First-principles data

Formula; Space group; System; Theory; Result
Y6ZnCdN2; P4/mmm; 1 + 1 superlattice; HSE06; density of states within about 0.4 eV of the Fermi energy 0.665 states/eV per atom
Ca2SnPbAsP; P4mm, no. 99; (1+1) SL; r²SCAN; "density of states within about 0.4 eV of the Fermi energy 0.219 states/eV per atom; Hill shear modulus 26.45 GPa; Young's modulus (Voigt–Reuss–Hill average) 66.56 GPa; elastic constant C11 79.72 GPa; elastic constant C12 48.80 GPa; elastic constant C13 17.58 GPa"
LaRhBN; P4/nmm, no. 129; -; vdW-DF-cx; density of states within about 0.4 eV of the Fermi energy 0.218 states/eV per atom
Ta2NiIrP2; Pmn21, no. 31; (2+2) SL; PBEsol; density of states within about 0.4 eV of the Fermi energy 0.560 states/eV per atom
gamma′-Cu3Al; -; -; r2SCAN+rVV10; density of states within about 0.4 eV of the Fermi energy 0.291 states/eV per atom
CdTe; P63/mmc; -; WC; density of states within about 0.4 eV of the Fermi energy 0.331 states/eV per atom
VAg2; C2/m, no. 12; -; LAK; density of states within about 0.4 eV of the Fermi energy 0.566 states/eV per atom
Cr2Ru3Rh3Zn4; Pmmm, no. 47; (1+1) SL; SCAN+rVV10; "density of states within about 0.4 eV of the Fermi energy 0.719 states/eV per atom; degree of spin polarisation around EF 29.30 %; highest spin moment of any atom 2.041 μB"
ZnRuPt3; P2/m, no. 10; (1+1) SL; PBEsol; density of states within about 0.4 eV of the Fermi energy 1.058 states/eV per atom
Nb2Pd; I4/mcm; -; r²SCAN; density of states within about 0.4 eV of the Fermi energy 0.967 states/eV per atom
La2NiPtGe4; C2/m, no. 12; (2+2) SL; r²SCAN; density of states within about 0.4 eV of the Fermi energy 0.406 states/eV per atom
GeAs; I4mm, no. 107; -; r2SCAN+rVV10; density of states within about 0.4 eV of the Fermi energy 0.237 states/eV per atom
Li4CaPbP2H2; C2/m, no. 12; (2+2) SL; r²SCAN; density of states within about 0.4 eV of the Fermi energy 0.086 states/eV per atom
NbTaCo3Ag; R3m; -; PBEsol; "density of states within about 0.4 eV of the Fermi energy 1.432 states/eV per atom; max. Γ phonon freq. (computed cell) 383.7 cm-1"
ordered Hf2OsAl1.5In1.5; P-6m2, no. 187; (1+1) SL; PBEsol; "density of states within about 0.4 eV of the Fermi energy 0.651 states/eV per atom; Hill shear modulus 81.50 GPa; Young's modulus (Voigt–Reuss–Hill average) 207.2 GPa; VRH Poisson's ratio 0.271; longitudinal wave velocity of the polycrystalline aggregate 4.717 km/s; polycrystalline shear wave velocity 2.642 km/s"
ordered Hf0.5Ti0.5In0.5Al0.25Ga0.25; Pmm2, no. 25; (1+1) SL; r²SCAN; density of states within about 0.4 eV of the Fermi energy 0.664 states/eV per atom